{"formula": "diamond cubic Si", "sg": "Fd-3m, no. 227", "case": "Ir interstitial (Ir_i), M_tot = 1 μ_B at q = 0, M_tot = 0 μ_B at q = -1", "xc": "HISS", "remark": "such values missed their lab check", "relaxation energy (charge 0, from the geometry of charge -1) [eV]": 0.23, "Huang Rhys factor (charge 0, from the geometry of charge -1)": 19, "effective phonon energy (charge 0, along the 0/-1 configuration coordinate) [meV]": 12, "relaxation energy (charge -1, from the geometry of charge 0) [eV]": 0.20, "Huang Rhys factor (charge -1, from the geometry of charge 0)": 18, "effective phonon energy (charge -1, along the 0/-1 configuration coordinate) [meV]": 11}
{"formula": "Ge1 Rh1 Sc1", "sg": "Pnma, no. 62", "case": "geometry optimized at the r²SCAN level, axis convention b < a < c", "xc": "r2SCAN + SOC + Boltzmann transport with a constant mean free path", "remark": "not checked against measurements", "transverse orbital magnetoresistance Δρ/ρ (averaged over three axes, with field times mean free path at 100 T nm) [%]": 0.96, "transverse orbital magnetoresistance Δρ/ρ (averaged over three axes, with field times mean free path at 1000 T nm) [%]": 29, "longitudinal orbital magnetoresistance Δρ/ρ (averaged over three axes, with field times mean free path at 100 T nm) [%]": 0.30, "longitudinal orbital magnetoresistance Δρ/ρ (averaged over three axes, with field times mean free path at 1000 T nm) [%]": 8.3}
{"formula": "second transition state in the aqueous oxidation of the Si-H bond of SiH2F-H by H2O2", "case": "3 further explicit waters, etchant at 1 mol/L, multistep oxidation; at this point: 2 H transfers", "xc": "ωB97M-V/SMD//B3LYP-D4", "Si-H Wiberg bond order (bond to the leaving group)": 0.87, "intrinsic atomic orbital charge on the central Si [e]": 1.07, "intrinsic atomic orbital charge on the leaving H [e]": -0.22}
{"formula": "HfZrO4", "sg": "Cmmm", "case": "interstitial As", "xc": "HSE06", "remark": "a lower state may be missing; a charge may not be stable; the host's gap may be too narrow; this method missed its lab check", "transition level above valence band (-3/-4) [eV]": 4.91, "transition level below conduction band (-3/-4) [eV]": 0.41}